Computed values

When Ba₂Co₃O₇ (P4̄2₁m) is calculated with r2SCAN+U, the mass density is 4.82 g/cc.